crystal  space group  case  theory  remark  result
LuWF$_{6}$  Fm$\bar{3}$m  -  r²SCAN+SOC  -  volume 18.2 Å³ per atom
V$_{2}$CrW$_{3}$Pt$_{6}$  C2/m  -  HSE06  not the ground state; doubtful  formation energy -0.40 eV per atom
Ta$_{4}$W  R$\bar{3}$m  on the lattice of V4W  PBEsol  without LO-TO splitting  highest zone-center phonon frequency 254 cm⁻¹
orthorhombic SiS$_{2}$  -  -0.5% uniaxial strain along [100]  HSE06+D3  -  longest distance from S to its first shell of neighbours 2.125 Å; mean transverse strain 0.137 %
Zn$_{3}$TeS$_{2}$  I2$_{1}$2$_{1}$2$_{1}$  +2% biaxial strain in the (001) plane  PBEsol  -  energy relative to the unstrained cell 5.345 meV/atom; mean in-plane stress, positive in tension 2.122 GPa
AuNCO  Cmcm  on the lattice of AgNCO  rVV10  -  lowest optical phonon at the zone centre (negative if imaginary) 45.82 cm⁻¹
SrCaIr$_{2}$Fe$_{2}$Sn$_{4}$  C222  -  r2SCAN  not the ground state  lowest optical phonon at the zone centre (negative if imaginary) -49.22 cm⁻¹
Cs2PbCl2At2  I4/mmm  +1% uniaxial strain along [110]  PBEsol  -  volume 43.9 Å³ per atom
Ge  Cmcm  -  PBEsol  -  density of states within about 0.4 eV of the Fermi level 0.069 states/eV per atom; highest zone-centre vibration of the computed cell 288.1 cm⁻¹
Rh$_{2}$In$_{2}$Sn  P$\bar{3}$m1  -3% biaxial strain in the (0001) plane  HSE06  without LO-TO splitting  highest zone-center phonon frequency 226 cm⁻¹
TaPt$_{2}$  Cmcm  -  RPA@r²SCAN  -  energy relative to the I4/mmm structure 3.88 meV/atom
CoGe$_{2}$  Cmce  +0.75% biaxial strain in the (001) plane  PET-OMat-S (machine-learned potential)  -  energy relative to the unstrained cell 1.112 meV/atom; mean in-plane stress, positive in tension 1.597 GPa
Ba$_{2}$ZrNbO$_{6}$  Fm$\bar{3}$m  at 4 GPa  LDA (VWN)  -  density of states within about 0.2 eV of the Fermi level 0.205 states/eV per atom
Al$_{3}$AsSb$_{2}$  P3m1  -  MGGAC  -  mean electron effective mass 0.20 electron masses
AlB2-type BaGa$_{2}$  -  -  vdW-DF3-opt2  -  density of states within about 0.4 eV of the Fermi level 0.630 states/eV per atom
MoInO4  Cmmm  -  PBEsol  -  volume 12.0 Å³ per atom
InAlSe$_{3}$  R3c  -  HLE17  -  hole mass (harmonic mean over directions) 0.667 m_e
TaRu$_{4}$CN$_{4}$  P3m1  on the lattice of TaMo4CN4  PBEsol+SOC  -  density of states within about 0.2 eV of the Fermi level 0.791 states/eV per atom
Zr$_{2}$RuPd  Fm$\bar{3}$m  -  optB88-vdW  -  formation energy -0.64 eV per atom
ZrHfGe2Sb2  P4mm  -  PBEsol  -  Poisson's ratio (Hill average) 0.197; longitudinal speed of sound in a polycrystal 4.991 km/s; transverse speed of sound in a polycrystal 3.066 km/s; elastic Debye temperature 368.8 K
ordered Sn$_{0.25}$Si$_{0.75}$  C2/m  -  GAM  -  volume 23.5 Å³ per atom
SrO$_{4}$Br$_{2}$  Ccce  -  rVV10  without LO-TO splitting  highest zone-center phonon frequency 685 cm⁻¹
PtPd$_{2}$  Cmcm  -4.5% uniaxial strain along [001]  PBEsol  -  volume 14.6 Å³ per atom
ZnVO$_{3}$  Cmcm  -  PBEsol  -  shear modulus (Hill average) 27.93 GPa; Young's modulus (Hill average) 78.22 GPa; largest spin moment on one atom 0.755 μB; Poisson's ratio (Hill average) 0.400; longitudinal speed of sound in a polycrystal 6.516 km/s; transverse speed of sound in a polycrystal 2.660 km/s